DFT results

According to AK13, aluminum niobate (space group Pnc2) has a computed E_g (direct) of 3.563 eV.

According to MACE-MPA-0 (machine-learned potential), Ba3GeS4O (space group R3m) (remark: without LO-TO splitting) has a highest phonon wavenumber at q = 0 (without LO–TO splitting) of 640 cm⁻¹.

According to r2SCAN, In2Zr (space group Fddd) has a volume of 23.0 Å^3/atom.

At the PBEsol level, Zn2GeTe4 (space group I-4) shows a volume of 29.0 Å^3/atom.

At the HSE06 level, barium carbide (space group C2/m) shows a computed energy gap of 3.36 eV.

At the r2SCAN level, Zn2OS (space group I-42d) (-3.6% biaxial strain in the (100) plane) shows a c-axis lattice parameter of 9.565 Å, a ρ of 4.992 g/cm³, an avg. NN distance r_NN of 2.063 Å, a minimum first-shell distance around S of 2.297 Å, a distance from S to its farthest first-shell neighbor of 2.308 Å and a strain along the (100) plane normal of 4.818 %.

At the LDA level, Al3Ir2Mg (space group P4/mmm) shows a volume of 15.2 Å^3/atom.

At the r2SCAN level, AlGa2NP2 (space group P3m1) (under biaxial strain of +1% in the (0001) plane) shows an a of 3.689 Å, a c-axis lattice parameter of 8.862 Å, a ρ of 3.854 g/cm³, an avg. NN distance r_NN of 2.143 Å, a minimum first-shell distance around P of 2.297 Å and a distance from P to its farthest first-shell neighbor of 2.337 Å.

At the r2SCAN+D3(BJ)-ATM level, Sn2ZrS3Se3 (space group P3m1) (under biaxial strain of +0.5% in the (0001) plane) shows a computed energy gap of 0.85 eV.

According to r2SCAN+D3(BJ), Ga2In2STe3 (space group P3m1) has a hole effective mass (harmonic mean over directions) of 0.224 m_e.

According to r2SCAN+rVV10, rhenium nitride tetrachloride (space group I4) (P = 6 GPa) has a volume of 18.8 Å^3/atom.

At the HSE06+D3 level, CdSiS3 (space group R-3) shows a computed E_g (direct) of 2.643 eV.

According to r2SCAN, InY2La (space group Pmm2) has a computed energy gap of 0.00 eV.

According to PET-OMAD-S (machine-learned potential), CaSr3N2Br2 (space group Pm) has a bulk modulus K of 49 GPa.

At the PBEsol level, VNbMnO6 (space group P1) shows a largest single-site spin moment (m_max) of 3.920 Bohr magnetons.

At the MACE-MPA-0 (machine-learned potential) level, Sc2MgO (space group R3m) shows a bulk modulus K of 81 GPa.

According to optB88-vdW, ScAu5 (space group P4/mmm) has a N(E) within ~0.2 eV of E_F of 0.391 states/eV per atom.

According to PBEsol+SOC, L12 Co3Cr (remark: doubtful: the cells may be in different spin or electronic states, so their differences needn't come from the stated change) has a N(E) within ~0.2 eV of E_F of 1.631 states/eV per atom and a largest single-site spin moment (m_max) of 0.001 Bohr magnetons.

At the r2SCAN level, AlTlPAs (space group P-4m2) shows an a of 4.125 Å, a c-axis lattice parameter of 11.74 Å, a ρ of 5.605 g/cm³ and an avg. NN distance r_NN of 2.480 Å.

According to HSE06, TiLi2Na2O4 (space group C2/m) has a computed energy gap of 4.15 eV.

According to AM05, KAg3ZrSe4 (space group P-43m) has a hole effective mass (harmonic mean over directions) of 0.673 m_e, a Voigt–Reuss–Hill shear modulus of 5.02 GPa, a VRH Young's modulus of 14.31 GPa, an elastic tensor component C11 of 50.59 GPa and an elastic tensor component C12 of 22.83 GPa.

According to r2SCAN+D3(BJ)-ATM, Na2ScBiS4 (space group P2/m) has a volume of 21.7 Å^3/atom.

At the HSE06 level, Zr8Co2NiPd (space group P422) shows a volume of 18.6 Å^3/atom.

According to PET-OMat-S (machine-learned potential), c-Zr3N4 (space group I-43d) has a heat of formation of -1.58 eV atom⁻¹.